Simulation summary

Q: What does a learned potential (on structures that it relaxed and DFT didn't) give for Ta$_{3}$W [Immm, #71] (ion: Ta, by: vacancy, directions: 1)?
A: The E$_{m}$(V_Ta) along the lowest-barrier path (MLIP) is 1.09 eV.